Computed values

DFT (r2SCAN) run on rhombohedral germanium monotelluride (GeTe) in #160, polar rhombohedral structure, in compression along [10-10], other stresses relaxed (remark: past the first instability in r2SCAN) finished: strain energy (at 10% compressive strain) = 56.1 meV/atom, strain energy (at 12% compressive strain) = 76.6 meV/atom, strain energy (at 14% compressive strain) = 100.3 meV/atom, strain energy (at 16% compressive strain) = 128.5 meV/atom, strain energy (at 18% compressive strain) = 161.5 meV/atom, strain energy (at 19% compressive strain) = 179.5 meV/atom